Calculated properties

formula  space group  functional  result  experiment
orthorhombic Bi5Rh4Ni  #63  r²SCAN+rVV10  crystallographic density D_x 12.30 g/cm³; E_compound − E_competing phases 45 meV per atom; cohesion energy 4.24 eV per atom; DOS at the Fermi level 0.62 per eV per atom  -
orthorhombic SnRu3  #59  r2SCAN  formation enthalpy 0.14 eV per atom  -
hexagonal ZnMg3O4  #187  AFQMC on cohesion (against r²SCAN)  AFQMC correction to the cohesive energy -0.10 eV per atom  -
MgInZrN3  P21  r2SCAN  crystallographic density D_x 5.17 g/cm³; E_compound − E_competing phases 97 meV per atom; cohesion energy 5.04 eV per atom  -
orthorhombic Cr2SiO4 (chromium(II) orthosilicate)  #70  r²SCAN+U  net magnetization 0.00 T  -
orthorhombic Ga2O3 (gallium(III) oxide)  #36  r2SCAN  calculated direct gap E_g^dir 3.18 eV  Ga2O3 (β, C2/m): smallest direct gap = 4.9 eV (ARPES)
YAuF6  P4212  r2SCAN  crystallographic density D_x 5.87 g/cm³; E_compound − E_competing phases 28 meV per atom; cohesion energy 4.41 eV per atom  -
orthorhombic Ga3LaO6  #62  r2SCAN  crystallographic density D_x 5.84 g/cm³; E_compound − E_competing phases 95 meV per atom; cohesion energy 5.38 eV per atom  -
tetragonal Y2CaS4  #119  r²SCAN+rVV10  atomic volume 24.1 A^3/atom  -
orthorhombic RhZn2BiO5  #63  r²SCAN+rVV10  formation enthalpy -1.35 eV per atom  -
ScF3  R-3c  r²SCAN+U+rVV10  calculated bandgap 7.42 eV  -
orthorhombic Co3Si  #63  PBEsol  site magnetic moment (max.) 1.59 μ_B; net magnetization 0.81 T; abs((N_↑ − N_↓)/(N_↑ + N_↓)) at E_F 12 %; energy of the lowest non-ferromagnetic order relative to the ferromagnetic state 33 meV per magnetic atom  -